| formula | case | theory | remark | reaction energy (from the separated reactants to the adsorbed products) [eV] |
|---|---|---|---|---|
| OH-terminated monoclinic HfO₂(-111) (2.3 terminal and 2.3 bridging OH nm⁻²) | reaction Ru(tmm)(CO)3 → RuC7H6O3* (in which the surface's O-H bond parts; Ru(tmm)(CO)3 = tricarbonyl(trimethylenemethane)ruthenium) at a full inhibitor layer of (dimethylamino)trimethylsilane (bound by SiMe3(NMe2) + H* → SiC3H9* + C2H7N; 3.1 per nm²), 1.31 nm² cell | HSE06-D3(BJ)//r2SCAN+rVV10 | not checked against measurements; other bonds change too | 2.68 |